{"formula": "freestanding Hf0.5Zr0.5O2 membrane with (101) faces and 5 cation layers, derived from the tetragonal P42/nmc polymorph", "case": "pristine surface, alternating planes of hafnium and zirconium, indexed using lattice parameters 3.6, 3.6 and 5.2 Å", "xc": "r2SCAN on r2SCAN+rVV10 geometries", "remark": "not checked against measurements; it may have no barrier to the lower form; only metastable", "surface energy (mean of both faces) [J/m2]": 1.3, "energy relative to the bulk monoclinic (P21/c) phase [meV per cation]": 473.2, "magnitude of the difference between its faces' vacuum levels [eV]": 0.02}
{"formula": "isolated SnO2(001) slab of 3 cation planes built from the α-PbO2-like Pbcn phase", "case": "bare slab, Miller indices for a 4.7 × 5.7 × 5.2 Å cell", "xc": "PBEsol in Quantum ESPRESSO on r2SCAN+rVV10 geometries", "remark": "not checked against measurements", "surface energy (mean of both faces) [J/m2]": 1.6}
{"formula": "Pt", "sg": "#225", "case": "(5 -1 1) surface plane, stepped surface with (100) terraces, unreconstructed", "xc": "r2SCAN+rVV10 on rescaled PBEsol geometries", "remark": "not checked against measurements", "surface energy [J/m2]": 2.4}